DFT results

Within transition-state theory on r²SCAN+rVV10, an individual Pb atom on the (110) surface of Cu (remark: this method missed its lab check on barriers) is found to have a rate per path of hopping in the second easiest direction (25 °C) of 1.1e-06 s⁻¹, a rate per path of hopping in the second easiest direction (100 °C) of 0.0049 s⁻¹, a rate per path of hopping in the second easiest direction (250 °C) of 70 s⁻¹ and a rate per path of hopping in the second easiest direction (400 °C) of 14000 s⁻¹.
Within transition-state theory on rev-vdW-DF2 with r²SCAN+rVV10's prefactor, one adsorbed Ag atom on the bare (110) surface of NiAl (remark: the same calculation in r2SCAN+rVV10 missed its lab check on barriers) is found to have a rate per path of hopping in the second easiest direction (25 °C) of 3e+07 s⁻¹, a rate per path of hopping in the second easiest direction (100 °C) of 2.6e+08 s⁻¹, a rate per path of hopping in the second easiest direction (250 °C) of 3.1e+09 s⁻¹ and a rate per path of hopping in the second easiest direction (400 °C) of 1.2e+10 s⁻¹.
Within transition-state theory on RPBE with PBEsol's prefactor, an individual Mn atom on the (211) surface of W (remark: the same calculation in r2SCAN+rVV10 missed its lab check on barriers) is found to have a rate per path of hopping in the second easiest direction (25 °C) of 2.9e-09 s⁻¹, a rate per path of hopping in the second easiest direction (100 °C) of 5.2e-05 s⁻¹, a rate per path of hopping in the second easiest direction (250 °C) of 3.7 s⁻¹ and a rate per path of hopping in the second easiest direction (400 °C) of 1800 s⁻¹.
an adsorbed Zn monomer on the clean (001) surface of beta-Mo2N was studied in transition-state theory on r²SCAN+rVV10 with rev-vdW-DF2's prefactor (remark: this method missed its lab check on barriers; the slab's magnetism may be an artefact), where its rate per path of hopping in the second easiest direction (25 °C) equals 0.011 s⁻¹, its rate per path of hopping in the second easiest direction (100 °C) equals 12 s⁻¹, its rate per path of hopping in the second easiest direction (250 °C) equals 39000 s⁻¹ and its rate per path of hopping in the second easiest direction (400 °C) equals 3.4e+06 s⁻¹.
Within transition-state theory on r²SCAN+rVV10, a single Ag atom on bare low-quartz SiO2(0001) whose surface is closed by siloxane bridges (remark: this method missed its lab check on barriers; the search for paths was incomplete; a saddle lies slightly off the traced path; the prefactor is assumed, and may be tenfold off; only a scale, as the barrier is under 3 kT) is found to have a rate per path of hopping in the second easiest direction (25 °C) of 4.4e+11 s⁻¹, a rate per path of hopping in the second easiest direction (100 °C) of 9.4e+11 s⁻¹, a rate per path of hopping in the second easiest direction (250 °C) of 2.4e+12 s⁻¹ and a rate per path of hopping in the second easiest direction (400 °C) of 4.3e+12 s⁻¹.